DFT results

According to DD-PBE0 on HSE06 geometries, Ga on Al's site next to interstitial N in wurtzite AlN (space group P63mc) (charge +1, spin 1, about Cs symmetry, nucleus: N with 1 N at 1.27 Å, 1 Al at 1.90 Å and 1 Ga at 1.96 Å, part of the defect and with the most spin) has an a_iso(¹⁴N) of 10.6 MHz, a ¹⁴N anisotropic hyperfine constant b (A∥ = a + 2b) of 13.1 MHz, a CQ(¹⁴N) of -1.18 MHz and a spin-up minus spin-down electron count in the atom's Voronoi cell of 0.850 electrons.
At the HSE06 level, an Ag-for-Ga substitution in GaN (charge -1, spin 1/2, about C3v symmetry, nucleus: N with 4 Ga at 1.96 Å, 5.35 Å from the atom with the most spin) shows an a_iso(¹⁴N) of 4.89 MHz, a ¹⁴N anisotropic hyperfine constant b (A∥ = a + 2b) of 0.44 MHz, a CQ(¹⁴N) of 0.11 MHz, a η of 0.00, a spin-up minus spin-down electron count in the atom's Voronoi cell of 0.010 electrons and a s contribution to the site's PAW-sphere spin magnetisation of 0.002 electrons.